C<sub>7</sub>H<sub>12</sub>Cl<sub>3</sub>CuNO (space group P-1) by r²SCAN+rVV10 => nearest-neighbour H–Cl distance 2.16 angstrom
LaAu<sub>8</sub>Zn<sub>4</sub> (space group I4/mmm) by r²SCAN => nearest-neighbour Zn–Zn distance 2.68 angstrom, nearest-neighbour Au–Zn distance 2.70 angstrom, nearest-neighbour La–Au distance 3.13 angstrom
ScTiB<sub>3</sub> (space group Cmcm) by r²SCAN => nearest-neighbour B–B distance 1.79 angstrom, nearest-neighbour Ti–B distance 2.38 angstrom, nearest-neighbour Sc–B distance 2.48 angstrom
ScHfAs<sub>2</sub> (space group R-3m) by r²SCAN => nearest-neighbour Hf–As distance 2.71 angstrom, nearest-neighbour Sc–As distance 2.72 angstrom
Rb<sub>2</sub>LiScCl<sub>6</sub> (space group Fm-3m) by r²SCAN+rVV10 => nearest-neighbour Sc–Cl distance 2.48 angstrom, nearest-neighbour Li–Cl distance 2.53 angstrom, nearest-neighbour Rb–Cl distance 3.54 angstrom
PtGaAl (space group F-43m) by r²SCAN => nearest-neighbour Pt–Al distance 2.56 angstrom, nearest-neighbour Pt–Ga distance 2.56 angstrom
ScInGe (space group Cmcm) by r²SCAN => nearest-neighbour Sc–Ge distance 2.79 angstrom, nearest-neighbour In–In distance 2.87 angstrom
HfTi3Bi2 (space group C2/m) by r²SCAN => nearest-neighbour Ti–Ti distance 2.79 angstrom, nearest-neighbour Ti–Bi distance 2.91 angstrom, nearest-neighbour Hf–Bi distance 3.01 angstrom
TlCoPaS<sub>3</sub> (space group Cmcm) by r²SCAN => nearest-neighbour Co–S distance 2.28 angstrom, nearest-neighbour Pa–S distance 2.68 angstrom, nearest-neighbour Tl–S distance 3.26 angstrom
V<sub>2</sub>Pd<sub>8</sub>Ga (space group C2/m) by r²SCAN => nearest-neighbour V–Pd distance 2.64 angstrom, nearest-neighbour Pd–Ga distance 2.65 angstrom
Rb<sub>2</sub>MnTeO<sub>6</sub> (space group P-31c) by r²SCAN+U => nearest-neighbour Mn–O distance 1.93 angstrom, nearest-neighbour Te–O distance 1.95 angstrom, nearest-neighbour Rb–O distance 2.65 angstrom
U(PO4)(OH) (space group Cmce) by r²SCAN+U => nearest-neighbour H–O distance 0.97 angstrom, nearest-neighbour P–O distance 1.51 angstrom, nearest-neighbour U–O distance 2.26 angstrom
stage-1 LiC<sub>6</sub> by r²SCAN => nearest-neighbour C–C distance 1.43 angstrom, nearest-neighbour Li–C distance 2.33 angstrom
SrPtAl<sub>3</sub> (space group Pnma) by r²SCAN => nearest-neighbour Pt–Al distance 2.44 angstrom, nearest-neighbour Sr–Al distance 3.21 angstrom
La<sub>5</sub>Os<sub>2</sub>O<sub>12</sub> (space group C2/m) by r²SCAN => nearest-neighbour Os–O distance 1.98 angstrom, nearest-neighbour La–O distance 2.40 angstrom
Cd<sub>3</sub>PCl<sub>3</sub> (space group Pnma) by r²SCAN+rVV10 => nearest-neighbour Cd–P distance 2.44 angstrom, nearest-neighbour Cd–Cl distance 2.53 angstrom
La<sub>2</sub>MnRh<sub>3</sub>P<sub>4</sub> (space group P-4m2) by r²SCAN => nearest-neighbour Rh–P distance 2.35 angstrom, nearest-neighbour Mn–P distance 2.50 angstrom, nearest-neighbour La–P distance 3.14 angstrom
Pr<sub>2</sub>Co<sub>3</sub>Ge<sub>5</sub> (space group Ibam) by r²SCAN => nearest-neighbour Co–Ge distance 2.34 angstrom, nearest-neighbour Pr–Ge distance 2.94 angstrom
manganese gallium selenide (space group I-4) by r²SCAN => nearest-neighbour Ga–Se distance 2.42 angstrom, nearest-neighbour Mn–Se distance 2.54 angstrom
Sc3CoIn3Ge2 (space group P-62m) by r²SCAN => nearest-neighbour Co–In distance 2.65 angstrom, nearest-neighbour In–Ge distance 2.71 angstrom, nearest-neighbour Sc–Co distance 2.80 angstrom
lanthanum oxysulfate (space group I-42m) by r²SCAN => nearest-neighbour S–O distance 1.47 angstrom, nearest-neighbour La–O distance 2.42 angstrom
BiCuIrO5 (space group Cc) by r²SCAN => nearest-neighbour Cu–O distance 1.88 angstrom, nearest-neighbour Ir–O distance 1.88 angstrom, nearest-neighbour Bi–O distance 2.28 angstrom
Sc2MnFe5B2 (space group P4/mbm) by r²SCAN => nearest-neighbour Fe–B distance 2.15 angstrom, nearest-neighbour Mn–Fe distance 2.53 angstrom, nearest-neighbour Sc–B distance 2.55 angstrom
RbGaHfBr6 (space group P-31c) by r²SCAN+rVV10 => nearest-neighbour Hf–Br distance 2.61 angstrom, nearest-neighbour Ga–Br distance 3.05 angstrom, nearest-neighbour Rb–Br distance 3.35 angstrom